Simulation summary

| compound | system | method | remark | result |
|---|---|---|---|---|
| β-Si3N4(0001) with surface densities of 6.0 nm⁻² for NH2 and 6.0 nm⁻² for NH | band of the antisymmetric Si-N stretch of NH bonded to two Si (one mode per cell) at the reacting site before the step Mo(CO)6 → Mo(CO)5* + CO, in-plane cell area of 1.5 nm² | rev-vdW-DF2 | such values missed their lab check in r2SCAN+rVV10; less sure, as it couples to atoms that were held | vibrational frequency in the harmonic approximation 926 cm-1 |
| bare (111)-oriented Ir | band of the umbrella of CH3 bonded to Al (one mode per cell) at the reacting site before the step Cl* + AlMe2* → AlMe2Cl (earlier: AlMe2Cl monomer dissociates at its bond to Cl), in-plane cell area of 1.0 nm² | GGA-PBEsol | such values missed their lab check in r2SCAN+rVV10 | vibrational frequency in the harmonic approximation 1136 cm-1 |
| bare (110)-oriented Mo | band of the antisymmetric C-H stretch of CH3 bonded to Al and Mo (one mode per cell) at the reacting site after the step AlMe3 → AlMe2* + Me*, in-plane cell area of 1.1 nm² | r2SCAN+rVV10 | such values missed their lab check in r2SCAN+rVV10; the product may have lower forms | vibrational frequency in the harmonic approximation 3085 cm-1; Morse estimate of the anharmonic vibrational wave number 2953 cm-1; vibrational wavenumber in the harmonic approximation with hydrogen exchanged for deuterium 2284 cm-1 |
| clean Si(001)-(2×1) surface | band of the wag of GeH2 bonded to two Ge (one mode per cell) at the reacting site after the step Ge2H6(g) → Ge2H5* + H* (at the two atoms of one dimer (bare Si and bare Ge)), in-plane cell area of 2.4 nm² | rev-vdW-DF2 | the product may have lower forms | vibrational frequency in the harmonic approximation 547 cm-1 |
| hydroxylated (101) face of α-cristobalite SiO2 with 4.9 OH nm⁻² present as single silanols | band of the rock of CH3 bonded to N (the 4th highest in wavenumber of 4 such; 3 modes per cell) at the reacting site after the step Hf-O-H* + SiH(NMe2)3 → Hf-O-SiH(NMe2)2* + HNMe2 (earlier: HfCl4 binds at O-H and loses Cl as HCl, then H2O replaces the grafted group's Cl with OH, releasing HCl (three times)), in-plane cell area of 1.6 nm² | rev-vdW-DF2 | such values missed their lab check in r2SCAN+rVV10; the product may have lower forms | harmonic vibrational frequency (intensity-weighted average) 1069 cm-1 |
| amorphous HfO2 surface model (OH coverage = 6.7 nm⁻²) | loss peak (mostly the O-H stretch of OH bonded to two Hf) in the infrared difference spectrum (after less before, reacting groups only, field normal to the surface, 20 cm-1 line width) of the step O-H* + SiMe3(NMe2) → O-SiMe3* + HNMe2, in-plane cell area of 1.2 nm² | r2SCAN+rVV10 | such values missed their lab check in r2SCAN+rVV10; one small patch, and a learned potential made the glass; the product may have lower forms | vibrational frequency in the harmonic approximation 3855 cm-1 |
| Ge(100)-2×1 saturated with one SH and one H per dimer (SH groups aligned on one side of the row) | band of the antisymmetric C-H stretch of CH3 bonded to N (the higher in wavenumber of 2 such; 3 modes per cell) at the reacting site after the step S-H* + Hf(NMe2)4 → S-Hf(NMe2)3* + HNMe2, in-plane cell area of 1.3 nm² | rev-vdW-DF2 | the product may have lower forms | harmonic vibrational frequency (intensity-weighted average) 3004 cm-1 |
| bixbyite indium oxide | (Zn_In + N_O) complex, charge +3, C1 symmetry, local vibrational mode: the highest of 3 | r²SCAN | its lab check passed, but had no case like this | vibrational frequency in the harmonic approximation 1125 cm-1; harmonic LVM frequency (defect nitrogen as ¹⁵N instead of ¹⁴N) 1104 cm-1 |